First-principles data

Task: estimate the r2SCAN result for the YCuZn(10-10) surface (P-62m) (d_slab = 6.1 Å).
Answer: nearest-neighbor distance averaged over all atoms 2.637 Å, z_max − z_min of the slab's atomic positions 4.757 Å and shortest interatomic distance 2.539 Å